With WC, we obtain for SnGe (P63/mmc, No. 194) a calculated electronic band gap of 0.00 eV.
With mBJ, we obtain for Cu3Sc2AlO6 (C2/m, No. 12) (fixed Cu3In2AlO6 cell) a calculated electronic band gap of 2.22 eV.
Calculations on GaAlN2 (Pmn21) with HSE03 yield a calculated electronic band gap of 3.59 eV.
With PBEsol+U, we obtain for Pb2HfZrO6 (I4mm) a calculated electronic band gap of 2.12 eV.
Calculations on a 2D form of HfSSe with HSE06@PBE yield a calculated electronic band gap of 1.68 eV.
With GGA-PBE, we obtain for CuF (F-43m) a calculated electronic band gap of 0.00 eV.
Calculations on ZrB2 (P6/mmm, No. 191) (fixed TaB2 cell) with DFT-LDA yield a calculated electronic band gap of 0.00 eV.
Calculations on SiGe (Pmma, No. 51) (-2% (010) biaxial strain) with rSCAN yield a calculated electronic band gap of 0.38 eV. As measured, Si0.5Ge0.5 (alloy, amorphous) has an optical gap of 1.43 eV (film, hydrogenated a-Si,Ge:H, about 50 at.% Ge, magnetron sputtered, Tauc plot).
Calculations on Ta3Al2C3Si2 (R3m) (-0.75% biaxial strain in the (10-10) plane) with DFT-LDA yield a calculated electronic band gap of 0.00 eV.
Calculations on 1T-NbSe2 (-2% (0001) biaxial strain) with GFN1-xTB (tight binding) yield a calculated electronic band gap of 0.00 eV. In experiments on unstrained NbSe2 (2H, P63/mmc), the band gap is 0 eV (a metal, no gap).
With GGA-PBE, we obtain for BaMgSeTe (R3m, No. 160) a calculated electronic band gap of 1.67 eV.
With PBE0@PBE, we obtain for Sn2SiGeO8 (Immm, No. 71) (+2% (001) biaxial strain) a calculated electronic band gap of 3.04 eV.
Calculations on Al4PN3 (P-43m, No. 215) with HSE (remark: doubtful: the step to a band edge, which was taken from another method's bands, may not hold here) yield a calculated electronic band gap of 0.57 eV.
Calculations on In2GaAl3N6 (Cm, No. 8) (+1.5% (001) biaxial strain) with HSE06@PBE yield a calculated electronic band gap of 2.49 eV.
With PBEsol0, we obtain for InGa3P4 (P-4m2, No. 115) a calculated electronic band gap of 2.83 eV.
With GLLB-SC, we obtain for ZrGeSi2O8 (P3, No. 143) (at p = 4 GPa) a calculated electronic band gap of 8.51 eV.
Calculations on CoCu5Sn6 (P-3m1) (-2% uniaxial strain along [1-100]) with r²SCAN+rVV10 yield a calculated electronic band gap of 0.00 eV.
Calculations on 1T-HfSe2 (P-3m1, No. 164) with r²SCAN yield a calculated electronic band gap of 0.59 eV. Experiment gives HfSe2 (P-3m1) a band gap of 1.13 eV (n-type).
With GGA-PBE, we obtain for SnPb4SSe4 (I4mm, No. 107) (+0.5% uniaxial strain parallel to [100]) (remark: doubtful: so small a gap may close between the k-points) a calculated electronic band gap of 0.02 eV.
With HSE06@PBE, we obtain for Mg2SSe (P4/mmm, No. 123) (under uniaxial strain of +1.5% in the [110] direction, other dimensions fixed) a calculated electronic band gap of 3.07 eV.
Calculations on WRuIr2O8 (Pmmm, No. 47) with GGA-PBEsol yield a calculated electronic band gap of 0.00 eV.
Calculations on GaAlSb2 (R3m) with HSE06@PBE yield a calculated electronic band gap of 0.62 eV.
With PBE+D3(BJ), we obtain for InGa3As4 (Cm, No. 8) (+1.6% (100) biaxial strain) a calculated electronic band gap of 0.00 eV. When In0.25Ga0.75As (alloy, F-43m) is measured, the band gap is 1.18 eV (film, strained on GaAs, optical measurement).
Calculations on Mg3P (Pm-3m) with GGA-PBEsol yield a calculated electronic band gap of 0.00 eV.